{"formula": "a-InGaZnO4 at a low density of 4.75 g/cm³", "case": "H atom (of a hydroxyl; nearest O at 0.977 and 1.93 Å; its O has Zn at 2.00 Å (which has 4 O), Ga at 2.17 Å (5 O), In at 2.17 Å (5 O)) at interstitial H (charge -1; as a hydroxyl; nearest metals Zn at 2.3 Å, In at 2.6 Å, In at 2.7 Å, In at 2.8 Å and Ga at 2.9 Å)", "xc": "r²SCAN", "remark": "such values missed their lab check, which had only other elements; a learned potential made the glass; metals trap two of the electrons, and in HSE06 such forms are almost never as stable as charge +1; includes a lasting rearrangement of the glass", "quadrupole coupling C_Q of ²H [MHz]": 0.254, "field-gradient asymmetry η": 0.04}